Computed values

Calculations on Sn2Ge2SSe3 in Pm, monoclinic (3 GPa) with PBEsol0 yield a computed band gap of 1.40 eV.
Calculations on Ga2InN3 in P6_3mc, hexagonal with DFT (PBEsol) yield a computed band gap of 0.55 eV.